Simulation summary

* amorphous In-Ga-Zn-O (In:Ga:Zn = 3:1:1), O atom (bonded to 1 In, 1 Ga and 2 Zn; to 2 In, 1 Ga and 2 Zn without the defect; 2.71 Å from the defect) at interstitial H (charge -1; as a hydroxyl; nearest metals Ga at 2.4 Å, Zn at 2.5 Å, In at 2.6 Å, In at 2.8 Å and In at 2.9 Å): LAK on r2SCAN geometries (remark: such values missed their lab check; a learned potential made the glass; it may ionize in a larger cell; metals trap two of the electrons, and in HSE06 such forms are almost never as stable as charge +1; includes a lasting rearrangement of the glass) quadrupole coupling C_Q of ¹⁷O 2.24 MHz
* amorphous In-Ga-Zn oxide (In:Ga:Zn = 1:4:1), O atom (bonded to 3 Ga; 1.90 Å from the defect) at interstitial H (charge -1; as a hydroxyl; nearest metals Ga at 2.4 Å, Ga at 2.5 Å, Ga at 2.6 Å, Ga at 3.0 Å and In at 3.1 Å): DFT-r2SCAN (remark: such values missed their lab check; a learned potential made the glass; metals trap two of the electrons, and in HSE06 such forms are almost never as stable as charge +1) quadrupole coupling C_Q of ¹⁷O 4.15 MHz, field-gradient asymmetry η 0.30